Mg2Pt (space group Fd-3m); r²SCAN; density 7.51 g/cm³; energy above competing phases 11 meV/atom; cohesive energy 3.76 eV/atom; states at Fermi level 0.38 per eV per atom